Q: What does PET-OMAD-S (machine-learned potential) give for Ag1 Ca1 P1 Sr1 (F-43m, no. 216)?
A: The lowest optical phonon at the zone centre (negative if imaginary) is 89.15 cm⁻¹.

Task: estimate the DFT (PBEsol) result for In2 N7 Sc3 Y2 (R3m, no. 160) (-4.5% biaxial strain in the (0001) plane) (remark: without LO-TO splitting).
Answer: highest zone-center phonon frequency 655 cm-1